DFT results

H8 Pd1 Pt1 Sr2 (C2/m, #12) / r2SCAN / mean bond length at the Pt site for 4-fold coordination 1.637 Å / mean bond length at the Pd site for 4-fold coordination 1.631 Å
Sr2Mg2PdPtSi4 (C222) / r2SCAN / mean bond length at the Pt site for 4-fold coordination 2.570 Å